When the reaction O-[C3H9Si]* + Al(iBu)3 → O-Al(iBu)2* + [C3H9Si]iBu (Al(iBu)3 = triisobutylaluminium) at a full inhibitor layer of (dimethylamino)trimethylsilane (bound by SiMe3(NMe2) + H* → SiC3H9* + C2H7N; 2.8 per nm²), less one molecule per cell, on amorphous SiO2 with 4.1 OH per nm² (1.45 nm² cell) is calculated with r²SCAN+rVV10 (remark: one patch of a glass that a learned potential made; the slab has a lower form), the reacting Si-C distance at the transition state is 3.36 Å, the reacting Al-O distance at the transition state is 1.89 Å, the reacting Si-O distance at the transition state is 2.67 Å and the reacting Al-C distance at the transition state is 2.02 Å.